Compound, Space group, Case, Functional, Calculated band gap [eV]
hexagonal TaCr5N6, "P-6m2, No. 187", at p = 12 GPa, GGA-PBE, 0.00